* Σ93 (825)[11-2] symmetric tilt grain boundary in fcc Rh: DFT (PBEsol) (remark: not checked against measurements) work of separation into two free surfaces 4.23 J m⁻²
* hcp Ru (40$\bar{4}$5)[1$\bar{2}$10] symmetric tilt grain boundary: DFT (PBEsol) (remark: not checked against measurements) work of separation into two free surfaces 5.21 J m⁻²
* Σ3 (110) twist grain boundary in bcc W: DFT (PBEsol) (remark: not checked against measurements) work of separation into two free surfaces 6.33 J m⁻²
* Σ9 (110)/(-7-78)[1-10] asymmetric tilt grain boundary in bcc Mo: DFT (PBEsol) (remark: not checked against measurements) work of separation into two free surfaces 4.27 J m⁻²